Calculated properties

PBEsol+DMFT run on Ta2NbSi2 (space group P4/mbm, no. 127) finished: largest long-lived d-shell local moment in the paramagnetic state = 0.106 μ_B, largest instantaneous d-electron local moment = 1.717 μ_B, quasiparticle mass enhancement 1/Z = 1.047
HSE06 hybrid DFT run on Ta4VMoC4 (space group P-1, no. 2), neutral Ta vacancy defect (site 1 of 2), 30 atoms per supercell finished: DOS near E_F (about ±0.4 eV) = 0.295 states/eV per atom
WC run on Ni6CuAgAl4 (space group I4/mmm, no. 139) (remark: doubtful: it includes the strain energy of another functional's geometry) finished: formation energy referenced to the P4/mmm phases of Ni3CuAl2 and Ni3AgAl2 = 20.08 meV/atom
DFT (PBEsol) run on Tl2HgBr4(001) surface (space group C2/m, no. 12), 22.2 Å thick finished: γ_surf = 0.1 J/m2
r2SCAN meta-GGA run on Hf6InGaN (space group P3m1, no. 156) finished: volume per atom = 19 Å³/atom
DFT (PBEsol) run on MnFeGa (space group I4mm, no. 107), neutral Mn antisite on the Ga site, 27-atom host supercell, chemical potentials taken from the elemental phases (remark: doubtful: the cells may be in different spin or electronic states, so their differences needn't come from the stated change) finished: defect formation enthalpy ΔH_f = 0.3 eV
PET-OMat-S (machine-learned potential) run on BaSrSi3 (space group Amm2, no. 38) finished: formation energy = -0.4 eV per atom
HSE06 hybrid DFT run on TiWRu3Co3 (space group P-4m2), neutral Co-on-Ru antisite (next to 6 Co, 2 Ru, 2 Ti and 2 W), 32-atom cell finished: DOS near E_F (about ±0.4 eV) = 0.639 states/eV per atom
vdW-DF2 run on CoCuInBi(010) surface (space group Pmc2_1, no. 26), 11.0 Å thick finished: DOS near E_F (about ±0.2 eV) = 0.760 states/eV per atom
HSE06 hybrid DFT run on Pd5CuGa6 (space group Cmmm), (010) surface, 6.5 Å film (remark: doubtful) finished: DOS near E_F (about ±0.2 eV) = 0.331 states/eV per atom
r2SCAN+rVV10 run on Pt2SbSe3 (space group P-3, no. 147), substitutional In on the Sb site, sublattice concentration 1/6 finished: DOS near E_F (about ±0.4 eV) = 0.358 states/eV per atom
DFT-LDA run on chalcopyrite magnesium silicon diphosphide, substitutional Sn on the Mg site, sublattice concentration 1/10 (remark: doubtful: it includes the strain energy of another functional's geometry) finished: energy of substitution = 2.6 eV
MACE-MPA-0 (machine-learned potential) run on ScZr4Co5 (space group P4/mmm) finished: formation energy = -0.3 eV per atom
PET-OMat-S (machine-learned potential) run on In2S5 (space group Cc, no. 9), neutral S self-interstitial, 28-atom cell, In-rich growth conditions (remark: doubtful: this method may have relaxed the cell to another structure than the given one) finished: defect formation enthalpy ΔH_f = 1.9 eV
r2SCAN meta-GGA run on CaCu3S3 (space group R-3) finished: DOS near E_F (about ±0.4 eV) = 0.634 states/eV per atom
HSE06+D3(BJ) run on low-temperature chromic iodide, sheet, 1L finished: largest atomic spin magnetic moment = 3.316 μ_B